First-principles data

Within r²SCAN+rVV10 with HSE06 band edges, Sn$_{Bi}$ in BiYSe$_{3}$ (space group P2$_{1}$/m, No. 11) (at the chemical potential limit most favorable to the defect) is found to have a formation energy with Fermi level in mid gap of 0.33 eV.
La$_{4}$Se$_{3}$ (space group R-3m, No. 166) was studied in r²SCAN+rVV10, where its theoretical layer band gap equals 0.00 eV.
Within r²SCAN+rVV10 with HSE06 band edges, V$_{W}$ in tungsten sulfide selenide (space group P-3m1, No. 164) is found to have a unpaired electrons (charge 0) of 0.00, a unpaired electrons (charge -1) of 1, a unpaired electrons (charge -2) of 0.00 and a unpaired electrons (charge -3) of 1.
Sb$_{Se}$ in Sr$_{2}$Ge$_{2}$Se$_{5}$ (space group P2$_{1}$/c, No. 14) (Wyckoff 4e, x = 0.1, y = 0.09, z = 0.94) was studied in HSE (remark: further charges may be stable), where its transition level above valence band (+1/-1) equals 1.26 eV and its transition level below conduction band (+1/-1) equals 0.89 eV.
Within HSE, Li on Ga's site next to Sn on Ga's site in beta-Ga2O3 (space group C2/m) is found to have a transition level above valence band (+2/+1) of 0.79 eV, a transition level below conduction band (+2/+1) of 3.40 eV, a transition level above valence band (+1/0) of 1.00 eV, a transition level below conduction band (+1/0) of 3.18 eV, a transition level above valence band (0/-1) of 1.18 eV and a transition level below conduction band (0/-1) of 3.00 eV.
Within HSE, Be$_{In}$–Cd$_{In}$ in indium monophosphide is found to have a net spin moment (charge -2) of 0 μB.
Within HSE, Ga on Hf's site next to Ti on Hf's site in HfZrO4 (space group Pc) (an ordered alloy) (remark: the host may rearrange around Ga_Hf–Ti_Hf(+2); the host may rearrange around Ga_Hf(+1)) is found to have a binding energy (positive if they attract) (Ga_Hf(+1) + Ti_Hf(+1) → Ga_Hf–Ti_Hf(+2)) of 0.23 eV.
Within r²SCAN, the (1 2 -2) facet of Pb$_{2}$K$_{6}$O$_{5}$ (space group P-1, No. 2) (terminated by O over K$_{6}$Pb$_{2}$O$_{4}$, from the bulk band edges) is found to have an electron affinity of 0.80 eV.
Sn$_{In}$ in In$_{4}$HgAs$_{4}$Se (space group R3m, No. 160) (site 3a: 0 0 0.4) was studied in r²SCAN+rVV10 with HSE06 band edges (remark: Its formation energy is below zero at every Fermi level, so either the crystal takes up this defect in bulk, or a competing phase that would limit it isn't listed), where its transition level above valence band (+1/0) equals 0.30 eV and its transition level below conduction band (+1/0) equals 0.00 eV.
Within r²SCAN, the (0001) facet of CuNdSi (space group P6$_{3}$/mmc, No. 194) (terminated by a half-occupied layer of Nd over CuSi) is found to have a work function of 1.86 eV.
Nb3Te4 (space group P63/m) was studied in r²SCAN+rVV10, where its nearest neighbours (Nb–Te) equals 2.78 Å.
CoCdCl$_{4}$ (space group C2/m, No. 12) was studied in r²SCAN+U+rVV10, where its net magnetic moment equals 0.00 μB/atom.
The (1 0 -1) facet of iron(II) pyroborate (space group P-1, No. 2) (terminated by O over Fe, B and 2 O, from the bulk band edges) was studied in HSE, where its electron affinity equals 1.72 eV.
F on O's site in YCuW2O8 (space group P-1) (site 2i at 0.49 0.27 0.07, in the growth that favours it most) was studied in r²SCAN with HSE06 band edges, where its formation energy with Fermi level in mid gap equals 1.52 eV.
Diffusion of the Y$_{Ga}$-V$_{Ga}$ complex in gallium mononitride (charge state -3) was studied in CCSD(T) embedded in RPA+ (remark: this method missed its lab check), where its migration barrier (within the (0 0 1) plane) equals 2.62 eV.
Rh at infinite dilution in ordered Zr$_{0.25}$Ti$_{0.75}$N (space group Pm-3m, No. 221) was studied in r²SCAN (remark: it replaces N), where its heat of solution at saturation equals 2.66 eV and its change of volume equals 12.6 Å³ per solute atom.
Within r²SCAN, MnLa$_{2}$BaS$_{5}$ (space group I4/mcm, No. 140) is found to have an energy above hull of 0.0 meV/atom, a cohesive energy of 5.32 eV/atom and a density of 4.71 g/cm³.
Li$_{Al}$ in corundum (aluminium oxide) was studied in HSE (remark: the host may rearrange around Li_Al(+2); the host may rearrange around Li_Al(+1)), where its transition level above valence band (+2/+1) equals 0.25 eV and its transition level below conduction band (+2/+1) equals 7.86 eV.
The (1 0 0) facet of monoclinic Bi$_{2}$Rh (terminated by Bi over Rh) was studied in r²SCAN, where its tensile surface stress averaged over directions equals 0.5 N/m.
Within r²SCAN, a dilute O solute on N's site in LaNiBN (space group P4/nmm) is found to have a heat of solution at saturation of 0.88 eV and a change of volume of -0.8 Å³ per solute atom.
Within HSE, a statistically disordered mixed crystal of HgS$_{0.743}$Te$_{0.257}$ (space group F-43m, No. 216) is found to have a theoretical band gap of 0.17 eV.
Within HSE, Sc$_{Hf}$–Y$_{Hf}$ in hafnium dioxide (space group Pca2$_{1}$, No. 29) (remark: the host may rearrange around Sc_Hf–Y_Hf(0)) is found to have a metastable transition level above valence band (0/-1) of 1.10 eV and a metastable transition level below conduction band (0/-1) of 4.99 eV.
Ti$_{Nb}$ in NbBaSbO$_{6}$ (space group P-31c, No. 163) was studied in r²SCAN with HSE06 band edges, where its zero phonon line (electron capture at charge 0) equals 2.55 eV, its relaxation energy (electron capture at charge 0) equals 1.53 eV, its mean phonon energy (electron capture at charge 0) equals 61 meV, its lower bound on the Huang Rhys factor (electron capture at charge 0) equals 25.2, its classical barrier to nonradiative capture (electron capture at charge 0) equals 0.17 eV and its emission peak if radiative (electron capture at charge 0) equals 1.01 eV.
The (1 1 1) facet of Mn$_{2}$ZnTe$_{4}$ (space group Fd-3m, No. 227) (terminated by Zn over 3 Te) was studied in r²SCAN+rVV10, where its work function equals 5.24 eV.
Within r²SCAN+rVV10, the (110) surface of Cs2P3 (space group Fmmm) (ending in Cs over 2 P) is found to have a surface energy of 0.24 J/m2.
Within r²SCAN, the (10-10) facet of hexagonal close-packed technetium (terminated by Tc over Tc) is found to have a surface energy of 2.74 J/m2.
V$_{Zr}$ in Pt$_{4}$ZrHf$_{2}$Sb$_{4}$ (space group I-42m, No. 121) (at the chemical potential limit most favorable to the defect) was studied in r²SCAN with HSE06 band edges (remark: further charges may be stable), where its formation energy with Fermi level at valence band top (charge -1) equals 4.08 eV, its formation energy with Fermi level at valence band top (charge -3) equals 5.18 eV and its formation energy with Fermi level at valence band top (charge -4) equals 5.95 eV.
NiLa$_{4}$O$_{8}$ (space group Cmmm, No. 65) was studied in r²SCAN, where its nearest neighbours (Ni–O) equals 1.82 Å and its nearest neighbours (La–O) equals 2.27 Å.
The (0 1 0) facet of barium monouranate (space group Pbcm, No. 57) (terminated by 2 O over O, from the bulk band edges) was studied in r²SCAN, where its electron affinity equals 3.28 eV.
Within r²SCAN, a random alloy of GdAl0.625Sc0.375O3 (space group Pnma) is found to have a mean sizes of spin moments in atomic spheres (Gd) of 6.86 μB.
Within r²SCAN+rVV10 on a learned potential's paths, Cu$_{i}$ migration in CuDyBaTe$_{3}$ (space group Cmcm, No. 63) (ion charge: 1, path: the easiest) is found to have a migration barrier of 0.77 eV.
Within r²SCAN+rVV10, the (1 0 0) facet of Sn$_{2}$Cu$_{5}$Te$_{7}$ (space group C2, No. 5) (terminated by Te over Cu) is found to have a tensile surface stress averaged over directions of 0.1 N/m.